Computed values

Calculations on Ca3Al2Sb4 (calcium aluminum antimonide) (space group Pnnm, no. 58) with r²SCAN yield a calculated minimum vertical gap between the valence and conduction bands of 0.45 eV.

With HSE, we obtain for Bi2GeO5 (space group Cmc2_1, no. 36) a calculated minimum vertical gap between the valence and conduction bands of 3.91 eV. As measured, Bi2GeO5 (orthorhombic, Cmc21) has an optical gap of 3.35 eV (powder, nanostructure, from absorption edge near 370 nm, nanosheet microflowers, UV-vis diffuse reflectance).